Simulation summary

Q: What does PBE+D3 give for CaMgCl4 [C2/m] (+2% uniaxial strain along [010])?
A: The energy difference ΔE with respect to the unstrained lattice is 1.363 meV atom⁻¹ and the σ (uniaxial, tension positive) is 0.866 GPa.

Task: estimate the MACE-MPA-0 (machine-learned potential) result for SnGeSi4 [P-1] (-1% uniaxial strain along [010]).
Answer: energy difference ΔE with respect to the unstrained lattice 0.748 meV atom⁻¹ and σ (uniaxial, tension positive) -1.029 GPa

Q: What does PET-MAD-S 1.6 (machine-learned potential) give for rammelsbergite (nickel diarsenide) ((001) in-plane biaxial strain of +1.6%)?
A: The energy difference ΔE with respect to the unstrained lattice is 5.055 meV atom⁻¹ and the mean in-plane stress σ∥ (positive = tensile) is 3.013 GPa.

Q: What does optB88-vdW give for Al2 N1 P1 [P3m1] ((0001) in-plane biaxial strain of -4.5%)?
A: The energy difference ΔE with respect to the unstrained lattice is 49.64 meV atom⁻¹ and the mean in-plane stress σ∥ (positive = tensile) is -12.31 GPa.

Q: What does PET-OMat-S (machine-learned potential) give for Co3 Y1 [R-3m] (-2.4% biaxial (0001) strain at constant perpendicular cell length)?
A: The energy difference ΔE with respect to the unstrained lattice is 14.61 meV atom⁻¹ and the mean in-plane stress σ∥ (positive = tensile) is -7.390 GPa.

Task: estimate the MACE-MPA-0 (machine-learned potential) result for O8 Ti3 V1 [Cmmm] ((001) in-plane biaxial strain of +1.2%).
Answer: energy difference ΔE with respect to the unstrained lattice 2.640 meV atom⁻¹ and mean in-plane stress σ∥ (positive = tensile) 3.292 GPa

Q: What does PBEsol give for Ag2 Ba1 Pb1 [R-3m] (-3% [0001] uniaxial strain, lateral dimensions fixed) (remark: doubtful)?
A: The energy difference ΔE with respect to the unstrained lattice is 3.614 meV atom⁻¹.

Task: estimate the SevenNet-0 (machine-learned potential) result for Li3 Ni3 O8 Te1 [R-3m] ((0001) in-plane biaxial strain of -1.6%).
Answer: energy difference ΔE with respect to the unstrained lattice 3.617 meV atom⁻¹ and mean in-plane stress σ∥ (positive = tensile) -3.651 GPa

Q: What does SevenNet-0 (machine-learned potential) give for C2 Ge2 Si3 Sn1 [Pm] ((010) in-plane biaxial strain of -1.6%)?
A: The energy difference ΔE with respect to the unstrained lattice is 4.695 meV atom⁻¹ and the mean in-plane stress σ∥ (positive = tensile) is -2.855 GPa.

Task: estimate the PBEsol result for Ge1 N8 Si5 [I-4] ((001) in-plane biaxial strain of +0.8%).
Answer: energy difference ΔE with respect to the unstrained lattice 1.283 meV atom⁻¹ and mean in-plane stress σ∥ (positive = tensile) 2.712 GPa

Task: estimate the rigid-ion Morse (force field) result for Ba2 O12 Ti3 Zr2 [R-3] (uniaxial [11-20] strain of +4.5%).
Answer: energy difference ΔE with respect to the unstrained lattice 5.551 meV atom⁻¹ and σ (uniaxial, tension positive) 1.502 GPa

Q: What does PBEsol give for Ge1 Hf4 O16 Si2 Sn1 [P-4m2] (uniaxial [001] strain of +1.6%)?
A: The energy difference ΔE with respect to the unstrained lattice is 2.748 meV atom⁻¹ and the σ (uniaxial, tension positive) is 4.857 GPa.